DFT results

Hf3C2As2 (space group P-3m1)
functional: r²SCAN
rigidity modulus: 88 GPa
tensile modulus: 225 GPa

Nb4W9Se26 (space group P-62c)
functional: r²SCAN+rVV10
rigidity modulus: 20 GPa
tensile modulus: 52 GPa

monoclinic Y2ThNi2 (space group C2/m)
functional: r²SCAN
rigidity modulus: 25 GPa
tensile modulus: 68 GPa

orthorhombic NbFeAl (space group Imma)
functional: r²SCAN
rigidity modulus: 108 GPa
tensile modulus: 265 GPa

rhombohedral Ca3C16IBr (space group R3m)
functional: r²SCAN+rVV10
rigidity modulus: 72 GPa
tensile modulus: 171 GPa

cubic NdEuNi4 (space group F-43m)
functional: r²SCAN
rigidity modulus: 38 GPa
tensile modulus: 102 GPa

hexagonal ordered Ta0.5Nb0.5C (space group P63/mmc)
functional: r²SCAN
rigidity modulus: 221 GPa
tensile modulus: 541 GPa

trigonal IrS2 (space group P-3m1)
functional: r²SCAN
rigidity modulus: 36 GPa
tensile modulus: 91 GPa

monoclinic ordered Ta4Se0.5S0.5 (space group C2/m)
functional: r²SCAN
rigidity modulus: 50 GPa
tensile modulus: 128 GPa

WAl3 (space group C2/m)
functional: r²SCAN
rigidity modulus: 110 GPa
tensile modulus: 267 GPa

orthorhombic Pb2HfO6 (space group Pbcn)
functional: r²SCAN
rigidity modulus: 59 GPa
tensile modulus: 156 GPa

BePtBr6 (space group P1)
functional: r²SCAN
rigidity modulus: 4 GPa
tensile modulus: 11 GPa

Mg2S2Br3 (space group P-1)
functional: r²SCAN
rigidity modulus: 6 GPa
tensile modulus: 15 GPa

orthorhombic Mo6ZnGa5C3 (space group Cmc21)
functional: r²SCAN
rigidity modulus: 86 GPa
tensile modulus: 219 GPa

trigonal Ag2Hg2NiF18 (space group P-3)
functional: r²SCAN+rVV10
rigidity modulus: 9 GPa
tensile modulus: 23 GPa

monoclinic ZrTa2C3 (space group C2/c)
functional: r²SCAN
rigidity modulus: 217 GPa
tensile modulus: 525 GPa